Simulation summary

| compound | case | theory | remark | k$_{B}$ T² d ln k/dT for the reaction from the adsorbed state at 250 °C [eV] | decadic logarithm of the rate coefficient in s⁻¹ for reaction out of the adsorbed state at 250 °C | log10(r$_{fwd}$ / s⁻¹) per site at 250 °C, reverse reaction neglected |
|---|---|---|---|---|---|---|
| aminated (001) surface of monoclinic HfO$_{2}$ with bridging NH$_{2}$ and OH densities of 3.8 and 3.8 nm⁻², respectively | reaction N-H* + RuO4 → N-RuO3(OH)* (with one of the surface's N pulled off it and onto the Ru in the product's settled form), 1.06 nm² supercell, gas pressure 10 Pa | transition-state theory on optB88-vdW//r2SCAN+rVV10 | r2SCAN+rVV10 missed its lab check on sticking probabilities; includes a rearrangement of the surface; the slab has a lower form | 1.44 | 0.2 | -5.5 |